Calculated properties

Crystal & Case & Functional & Remark & BE(As 3d5/2) relative to E$_{vac}$ of the surface prior to adsorption (single-line experimental calibration) [eV] \\
\hline
clean InAs(110) & surface As atom (bonded to 3 In, and to Si of the adsorbate; 0.4 Å below the adsorbate-free surface's top heavy atom) beside the adsorbed product of the step SiH3(NiPr2) → SiH3* + NiPr2*, coverage 0.64 per nm² & HSE06 ΔSCF on r²SCAN+rVV10 geometries & its lab check passed, but had no case like this; its calibration, in a metal, may not carry over; the product may have lower forms & 45.75 \\
clean GaAs(110) & surface As atom (bonded to 3 Ga, and to Zr of the adsorbate; 0.2 Å below the adsorbate-free surface's top heavy atom; one of 2 alike) beside intact adsorbed ZrCl4, coverage 0.74 per nm² & r²SCAN ΔSCF on r²SCAN+rVV10 geometries & its lab check passed, but had no case like this; its calibration, in a metal, may not carry over & 45.58 \\